{"compound": "3C-SiC", "system": "cadmium dopant on a silicon site, charge state -2, free-carrier scattering neglected", "method": "r2SCAN + T-matrix and Boltzmann transport", "remark": "this method missed its lab check on dopants that give free carriers; the defect's scattering is probably a little low; may not be converged in the phonon mesh", "threshold defect concentration (lowering the lattice thermal conductivity at 300 K by 10%) [cm⁻³]": 1.9e+18, "threshold defect concentration (lowering the lattice thermal conductivity at 300 K by 50%) [cm⁻³]": 5.7e+19}
{"compound": "Ru self-adatom on Ru(0001) with 25 at.% Mn in the outermost layer", "method": "transition-state theory on RPBE with PBEsol's prefactor", "remark": "not checked against measurements; the added element's arrangement is assumed", "rate per path of hopping in the easiest direction (25 °C) [s⁻¹]": 0.81, "rate per path of hopping in the easiest direction (100 °C) [s⁻¹]": 280, "rate per path of hopping in the easiest direction (250 °C) [s⁻¹]": 220000, "rate per path of hopping in the easiest direction (400 °C) [s⁻¹]": 9e+06}
{"compound": "Si–O bond scission in aqueous Si(OH)₃-OSiH₃, a molecular model of SiO₂, by H2O with the aid of NH₃", "system": "microsolvated by 3 extra waters, 1 mol/L etchant, associative route", "method": "ωB97M-V/C-PCM//B3LYP-D4", "remark": "this method missed its lab check; the change with temperature is unreliable", "log10 of the Eyring rate per bond in s⁻¹ (80 °C, 1 mol/L of etchant)": 1.0}
{"compound": "elementary step MoF* + H* → Mo* + HF* on Mo₃Si(110) with Si termination", "method": "harmonic transition-state theory on optB88-vdW//rev-vdW-DF2", "remark": "the same calculation in rev-vdW-DF2 missed its lab check on barriers; the saddle is only one stage's, and another may be higher; DFT didn't follow the whole path", "log10 of the forward rate constant in s⁻¹ (200 °C, per site at unit coverages)": -2.5, "log10 of the forward rate constant in s⁻¹ (300 °C, per site at unit coverages)": 0.2, "log10 of the forward rate constant in s⁻¹ (400 °C, per site at unit coverages)": 2.2, "log10 of the backward rate constant in s⁻¹ (300 °C, per site at unit coverages)": 12.7}
{"compound": "Si", "system": "substitutional boron atom paired with an interstitial manganese atom, charge +1, C3v symmetry, local vibrational mode: the only one", "method": "HSE06 at r2SCAN's lattice", "harmonic wavenumber (64-site cell, one k-point) [cm-1]": 680}
{"compound": "Lu-doped rocksalt Al₀.₆₇Sc₀.₃₃N with 12.5% of the cation sites substituted", "system": "zero pressure, one Al₂₆Sc₁₆Lu₆N₄₈ SQS", "method": "r2SCAN+rVV10", "remark": "not checked against measurements", "lattice constant a [Å]": 4.315}
{"compound": "NbSi₂", "space_group": "P6₂22", "system": "cobalt dopant on a silicon site", "method": "r2SCAN + defect scattering theory", "remark": "not checked against measurements; the functionals differ widely", "residual resistivity in the dilute limit (averaged over directions) [μΩ cm per at.%]": 48.1, "residual resistivity in the dilute limit (along a) [μΩ cm per at.%]": 55.3, "residual resistivity in the dilute limit (along c) [μΩ cm per at.%]": 33.9}
{"compound": "Ge(100)-(2×1) with 0.5 ML OH and 0.5 ML H (one of each on every dimer, OH all on one side of the row)", "system": "band of the antisymmetric Hf-N stretch of N bonded to two C and Hf (mixed with the rock of CH3 bonded to N; one mode per cell) at the reacting site after the step O-H* + Hf(NMe2)4 → O-Hf(NMe2)3* + HNMe2, cell area 1.3 nm²", "method": "rev-vdW-DF2", "remark": "not checked against measurements; the product may have lower forms", "infrared intensity (per cell, field normal to the surface) [km/mol]": 1.4}
{"compound": "Sr-substituted m-phase Hf₀.₅Zr₀.₅O₂ (P21/c) with a Sr cation fraction of 3.12% and a compensating O-vacancy fraction of 1.56%", "system": "on a (001) polar-phase template at -3% epitaxial strain, in its own energetically favored orientation, one Zr₁₆Hf₁₅SrO₆₃ quasirandom configuration", "method": "r²SCAN", "remark": "not checked against measurements", "shortest edge of the pseudocubic cell [Å]": 4.905, "middle edge of the pseudocubic cell [Å]": 5.119, "longest edge of the pseudocubic cell [Å]": 5.437}
{"compound": "the gas-phase dissociative electron attachment e⁻ + ClO → O + Cl⁻", "method": "PBE0-D3(BJ)//ωB97X-D3(BJ)", "remark": "not checked against measurements", "thermochemical threshold energy at 0 K [eV]": -0.70}
{"compound": "reaction Ni(tmeda)* + O* → Ni(CH3N(CH3)CH2CHN(CH3)CH3)* + OH* on Ni(111)", "system": "tmeda: tetramethylethylenediamine", "method": "optB88-vdW//rev-vdW-DF2", "remark": "this method puts whole depositions too far uphill", "reaction energy (each species adsorbed separately) [eV]": 0.70}
{"compound": "reaction CH₃C(O)OOH + SiH(SiH₃)₂(OSiH₃) → CH₃COOH + Si(OH)(SiH₃)₂(OSiH₃) in aqueous solution", "system": "1 M in pure H2O, no dissociation, no explicit solvent waters", "method": "r2SCAN-D4/SMD//B3LYP-D4", "remark": "checked against only a few measurements", "Gibbs energy of reaction at 25 °C [kJ/mol]": -420.6}
{"compound": "gas-phase reaction InMe2(tBu) → InHMe2 + Me2C=CH2", "method": "transition-state theory on ωB97M-V//PBE0-D3(BJ)", "remark": "not checked against measurements", "log10 of the high-pressure rate constant in s⁻¹ (200 °C)": -5.6, "log10 of the high-pressure rate constant in s⁻¹ (300 °C)": -2.5, "log10 of the high-pressure rate constant in s⁻¹ (400 °C)": -0.3}
{"compound": "a single Mo adatom at a close-packed step of Cu(100)", "method": "transition-state theory on r2SCAN+rVV10", "remark": "this method missed its lab check on barriers; the adatom is metastable, as it's lower once it enters or rearranges the surface", "rate per path of hopping along the step's foot (25 °C) [s⁻¹]": 4.2e+07, "rate per path of hopping along the step's foot (100 °C) [s⁻¹]": 3.8e+08, "rate per path of hopping along the step's foot (250 °C) [s⁻¹]": 4.7e+09, "rate per path of hopping along the step's foot (400 °C) [s⁻¹]": 1.9e+10}
{"compound": "amorphous In-Ga-Zn oxide (In:Ga:Zn = 2:1:1)", "system": "In atom (bonded to 5 O; 3.90 Å from the defect) at an O vacancy holding one H (charge -1; as H on metal; the missing O was bonded to 1 In and 2 Ga; nearest metals Ga at 1.8 Å, In at 2.1 Å, Ga at 2.7 Å, In at 3.2 Å and Zn at 3.3 Å)", "method": "r²SCAN", "remark": "such values missed their lab check, which had only other elements; a learned potential made the glass; it may ionize in a larger cell; metals trap two of the electrons, and in HSE06 such forms are almost never as stable as charge +1; includes a lasting rearrangement of the glass", "quadrupole coupling C_Q of ¹¹⁵In [MHz]": -260, "field-gradient asymmetry η": 0.70}
{"compound": "dissociative attachment process e + WHF₅ → H⁻ + WF₅ in the gas phase", "method": "PBE0-D3(BJ)//ωB97X-D3(BJ)", "remark": "not checked against measurements", "thermochemical threshold energy at 0 K [eV]": 1.38}
{"compound": "elementary step Ir(C₂H₅)F₅* → Ir(C₂H₄)F₅* + H* at the Al/Ir-terminated (110) surface of IrAl", "method": "harmonic transition-state theory on optB88-vdW//rev-vdW-DF2", "remark": "the same calculation in rev-vdW-DF2 missed its lab check on barriers; the path may rise further; only an estimate, as no saddle converged; further bonds break past the saddle", "log10 of the forward rate constant in s⁻¹ (200 °C)": 10.2, "log10 of the forward rate constant in s⁻¹ (300 °C)": 10.4, "log10 of the forward rate constant in s⁻¹ (400 °C)": 10.6, "log10 of the backward rate constant in s⁻¹ (300 °C, per site at unit coverages)": 4.9}
{"compound": "dissociative attachment process e + CH₂FCHF → H⁻ + CH₂FCF in the gas phase", "system": "parent molecule: 1,2-difluoroethyl radical", "method": "r2SCAN-D4//ωB97X-D3(BJ)", "remark": "not checked against measurements", "thermochemical threshold energy at 0 K [eV]": 3.38}
{"compound": "dehydrated amorphous SiO₂ with 1.4 free OH groups per nm² and strained, exposed Si atoms", "system": "reaction O-H* + Ru(tmm)(CO)3 → O-Ru(CO)3(tmm·H)* (Ru(tmm)(CO)3 = tricarbonyl(trimethylenemethane)ruthenium), 1.45 nm² supercell", "method": "ωB97M-V//r2SCAN+rVV10", "remark": "not checked against measurements; one patch of a glass that a learned potential made; the slab has a lower form", "reaction energy (from the separated reactants to the adsorbed products) [eV]": -0.92}
{"compound": "ruthenium cluster (n = 5) on a monolayer WSe₂ support", "system": "adsorbed without reacting with the surface", "method": "GGA-PBEsol", "remark": "the same calculation in r2SCAN+rVV10 missed its lab check", "energy of the heaped or upright form less the flat-lying form [eV]": -1.89}
{"compound": "clean a-InGaZnO₄ slab", "system": "N atom (in C6H16NSi; bonded to 2 C and Si, and to Ga of the surface) of reacted SiH3(NiPr2) (split into C6H16NSi (on Ga and O) and H (on Zn)), areal coverage of 0.86 per square nanometer", "method": "PBEsol ΔSCF on r2SCAN+rVV10 geometries", "remark": "its lab check passed, but had no case like this; one small patch, and a learned potential made the glass; other products may be lower", "core-level N 1s binding energy (from the vacuum level of the adsorbate-free surface, calibrated to one measured line) [eV]": 405.72}
{"compound": "PF₃(a) → PF₂(a) + F(a) on the Si-terminated (111) face of CoSi₂", "method": "harmonic transition-state theory on RPBE//rev-vdW-DF2", "log10 of the forward rate constant in s⁻¹ (200 °C)": 1.9, "log10 of the forward rate constant in s⁻¹ (300 °C)": 3.8, "log10 of the forward rate constant in s⁻¹ (400 °C)": 5.1, "log10 of the backward rate constant in s⁻¹ (300 °C, per site at unit coverages)": 4.0, "log10 of the reaction probability per collision from the gas (300 °C)": -8.2}
{"compound": "Si₂Cl₆ adsorbed on the NiSi (010) facet terminated by nickel and silicon (b axis shortest, c axis longest)", "method": "rev-vdW-DF2", "longest Cl-Si bond length within the adsorbate [Å]": 2.06, "Si-Si bond length within the adsorbate [Å]": 2.37}
{"compound": "the reaction Ti(N(CH3)2)4* → Ti(CH3NCH2)(N(CH3)2)3* + H* on Si-terminated C54-TiSi2(111) precovered with 17.6 Ti per nm²", "system": "1.82 nm² cell", "method": "optB88-vdW//rev-vdW-DF2", "remark": "the same calculation in rev-vdW-DF2 missed its lab check on clean surfaces' barriers; the barrier may be too high, as the path starts above the reactants' lowest state; the program warned about an electronic state", "energy of the transition state relative to the gas-phase reactant [eV]": -2.82}